SeTeZr (#156), free-standing 2D crystal, layer count 4 by PBE+D3(BJ) → cleavage energy E_cl 0.5 J m⁻²
ZrO2, (001) film, about 8 Å thick, with Ge for the outermost Zr by GGA-PBE → calculated band gap E_g 2.5 eV